First-principles data

Calculations on a film, in (010) orientation, of CoCuSi2 (approximately 12 Å thick, indexed in the ordered unit cell, with Au on the outermost Cu sites) with DFT (PBE) yield an average nearest-neighbor distance of 2.330 angstrom, a z_max − z_min of the atomic positions of 10.78 angstrom and a first-neighbor distance from a substitutional site to the film's host atoms of 2.496 angstrom.
Calculations on a (010)-oriented surface of monoclinic gallium sesquisulfide (space group Cc, #9) (6.3 Å thin film) with DFT-LDA yield an ionisation energy of 6.6 eV.
Calculations on ordered Al0.5Ga0.5Te0.5Se0.5 (space group P3m1, #156) with PBE+D4 yield an average volume per atom of 27 Å3/atom.
Calculations on silver on the palladium site in Pt3PdSi2 (space group C222, #21) (site fraction 1/4) with DFT (PBE) yield a unit-cell edge length a of 5.612 angstrom, a b of 6.066 angstrom, a lattice constant c of 5.608 angstrom, a ⟨d_NN⟩ (dopant site, 10-fold coordination) of 2.753 angstrom and a per-atom volume change ΔV/V_0 of 0.997 %.
Calculations on a (11-20)-oriented surface of Sn2GeSeTe2 (space group P3m1, #156) (8.5 Å thin film) with DFT (PBEsol) yield a γ_surf of 0.3 J m-2.
With PET-OMAD-S (machine-learned potential), we obtain for SrSnP (space group P4/nmm, #129) an average volume per atom of 28 Å3/atom.
Calculations on carbon on the nitrogen site in ordered W0.5Mo0.5N (space group P6_3/mmc, #194) (site fraction 1/16) with PET-MAD-S 1.6 (machine-learned potential) yield a ΔE_sub of 0.3 eV.
With GFN1-xTB (tight binding), we obtain for sulfur on the phosphorus site in B3N2P (space group P3m1, #156) (site fraction 1/4) an average DOS within approximately ±0.4 eV of the Fermi level of 0.117 states/eV per atom.
Calculations on AgBr (space group F-43m) with HSE06+D3(BJ) yield a calculated band gap of 2.4 eV. When AgBr (Fm-3m) is measured, the band gap is 2.8 eV.
With CHGNet 0.3.0 (machine-learned potential), we obtain for VTaMoNbO8 (space group Cmm2, #35) an average volume per atom of 12 Å3/atom.
With GFN1-xTB (tight binding), we obtain for B2AsN (space group P-4m2) an average volume per atom of 10 Å3/atom.
With DFT (PBE), we obtain for VSiC2 (space group P3m1, #156) an average volume per atom of 11 Å3/atom.